Calculated properties

formula & space group & system & method & remark & result \\
\hline
CH3C(CH3)CH3 adsorbed on the (100) facet of RuAl with Al as the terminating layer & - & - & rev-vdW-DF2 & this method missed its lab check & formation energy relative to CH4(g) and H2(g) 1.86 eV \\
aqueous SiF3-OSi(OH)3 + H2PO4⁻ reaction (Si–O cleavage, SiO2 cluster model) & - & 3 further explicit waters, etchant at 1 mol/L, associative path & ωB97M-V/SMD//B3LYP-D4 & this method missed its lab check & G_rel of the reactant complex (RC) at 25 °C, with the infinitely separated reactants set to zero -5.6 kJ/mol; Gibbs free energy of the first intermediate (adduct) relative to the separated reactants at 25 °C -30.6 kJ/mol; G_rel(TS2) at 25 °C (Si–O bond making, isolated reactants = 0) -6.7 kJ/mol; G(INT2, adduct) − G(separated reactants) at 25 °C -19.0 kJ/mol; Gibbs energy ΔG at 25 °C of the third intermediate (an adduct) referenced to infinitely separated reactants -9.1 kJ/mol; ΔG_TS4 relative to the sum of the isolated reactants (H transfer, T = 25 °C) 3.3 kJ/mol \\
SiO2 film on Si3N4 & - & N atom (bonded to 3 Si at 1.70 to 1.80 Å; 5.7 Å into the amorphous Si3N4 from the interface) in a stack & r2SCAN ΔSCF on HSE06 geometries & atoms' shifts narrowly missed their lab check; one small model of the interface & N 1s CLS vs. mean BE inside a-Si3N4 -0.32 eV \\
splitting of chemisorbed (CH3)3CNH2 into adsorbed (CH3)3CNH and a hydrogen adatom on Si-terminated WSi2(112) with the tetragonal structure & - & - & rev-vdW-DF2 & - & nitrogen-hydrogen distance in the activated complex (bond being broken) 1.53 Å; magnitude of the TS imaginary frequency with the slab atoms held fixed 1093 cm^-1; net Bader charge on the adsorbate in the activated complex -0.64 e; zero-point energy contribution to the forward activation barrier -0.22 eV \\
Hf5Sn4 & P6_3/mcm & r2SCAN structure & LAK + Boltzmann transport with a constant mean free path & the same calculation in r2SCAN missed its lab check; so anisotropic that a polycrystal's value can lie far from the mean & ordinary low-field Hall coefficient RH for B ∥ a at 295 K (negative for electrons) 3.87 ×10⁻¹⁰ m³/C; low-field ordinary Hall coefficient RH at 295 K for B ∥ c 0.001 ×10⁻¹⁰ m³/C; 295 K ordinary Hall coeff. (low field, avg. over directions, − for electrons, + for holes) 2.58 ×10⁻¹⁰ m³/C \\
wurtzite AlN with 16.7% In on the cation sublattice & - & (0001) film at +3% biaxial strain, one quasi-random Al40In8N48 cell, single domain & r2SCAN+rVV10 & not checked against measurements & C11 316 GPa; C12 96 GPa; C13 102 GPa; C33 284 GPa; C44 112 GPa \\
substrate-free HfO2 film with a thickness of 6 cation layers, cut parallel to the (010) plane of the polar Pca21 crystal & - & polar axis c, with 4 H2O taken up on each face per 26 Å² cell & HSE06 on r2SCAN+rVV10 geometries & not checked against measurements; some molecules are loosely bound and turn easily; sensitive to the arrangement of H; the k-mesh can miss a band edge & ionisation potential averaged over the two faces 8.65 eV; average electron affinity (EA) of the top and bottom surfaces 2.49 eV; calculated E_gap (counting any surface states) 6.17 eV \\
anatase cell of 8 TiO2 units in which tantalum replaces 2 of the titanium atoms and nitrogen replaces 2 of the oxygen atoms & - & lowest arrangement found, stress-free, space group P2221, the ideal anatase cell's axes a ≤ b & PBEsol on r2SCAN+rVV10 geometries & not checked against measurements & average Born effective charge of O along the a axis -3.26 e; average O Born charge Z* parallel to b -3.26 e; mean O Born charge Z* parallel to the c axis -2.91 e; average Born effective charge of N along the a axis -4.05 e; average N Born charge Z* parallel to b -4.05 e; mean N Born charge Z* parallel to the c axis -3.75 e \\